{"formula": "MgZnSe2", "sg": "P3m1", "case": "+1.6% biaxial strain in the (0001) plane", "xc": "DFT (PBEsol)", "lattice strain Δd/d_0 of the (0001) planes [%]": -1.223}
{"formula": "WMoS3Te", "sg": "P3m1", "case": "-1.5% biaxial strain in the (0001) plane", "xc": "PBE+D3(BJ)", "lattice strain Δd/d_0 of the (0001) planes [%]": 0.525}
{"formula": "theta-TaN", "case": "+3% (0001) biaxial strain", "xc": "DFT (PBE)", "lattice strain Δd/d_0 of the (0001) planes [%]": -0.978}
{"formula": "hexagonal BN", "sg": "P-6m2", "case": "+2% (0001) biaxial strain", "xc": "rev-vdW-DF2", "lattice strain Δd/d_0 of the (0001) planes [%]": 0.066}
{"formula": "trigonal Hf3ZrS3Se5", "sg": "P3m1", "case": "+3.6% (0001) biaxial strain", "xc": "PBE+D3(BJ)", "lattice strain Δd/d_0 of the (0001) planes [%]": -1.598}
{"formula": "rhombohedral PtBiSb", "sg": "R3", "case": "-1% (0001) biaxial strain", "xc": "r2SCAN meta-GGA", "lattice strain Δd/d_0 of the (0001) planes [%]": 1.036}
{"formula": "trigonal Sc2GaN3", "sg": "P-3m1", "case": "-1.5% (0001) biaxial strain", "xc": "DFT (PBE)", "lattice strain Δd/d_0 of the (0001) planes [%]": 0.662}
{"formula": "rhombohedral Pb4SeTe3", "sg": "R-3m", "case": "-1.2% (0001) biaxial strain", "xc": "DFT-LDA", "lattice strain Δd/d_0 of the (0001) planes [%]": 1.335}
{"formula": "AlB2-type LuB2", "case": "-1% (0001) biaxial strain", "xc": "r2SCAN meta-GGA", "lattice strain Δd/d_0 of the (0001) planes [%]": 0.397}
{"formula": "trigonal Na2PdC2", "sg": "P-3m1", "case": "-1.2% (0001) biaxial strain", "xc": "DFT (PBEsol)", "lattice strain Δd/d_0 of the (0001) planes [%]": 0.112}
{"formula": "beta-ZrNCl", "case": "-3% (0001) biaxial strain", "xc": "r2SCAN+D3(BJ)", "lattice strain Δd/d_0 of the (0001) planes [%]": 2.255}
{"formula": "trigonal MgCdZn2O4", "sg": "P3m1", "case": "-0.75% (0001) biaxial strain", "xc": "DFT (PBEsol)", "lattice strain Δd/d_0 of the (0001) planes [%]": 0.750}
{"formula": "rhombohedral HfNbCN", "sg": "R3m", "case": "+3% (0001) biaxial strain", "xc": "DFT (PBEsol)", "lattice strain Δd/d_0 of the (0001) planes [%]": -2.243}
{"formula": "AuCuSn2", "sg": "P-3m1", "case": "+3% biaxial strain in the (0001) plane", "xc": "DFT (PBEsol)", "lattice strain Δd/d_0 of the (0001) planes [%]": -1.735}
{"formula": "hexagonal WMoSe4", "sg": "P-6m2", "case": "-1.2% (0001) biaxial strain", "xc": "rev-vdW-DF2", "lattice strain Δd/d_0 of the (0001) planes [%]": 0.578}
{"formula": "Ga5PAs4", "sg": "R3m", "case": "+1.5% biaxial strain in the (0001) plane", "xc": "r2SCAN meta-GGA", "lattice strain Δd/d_0 of the (0001) planes [%]": -0.626}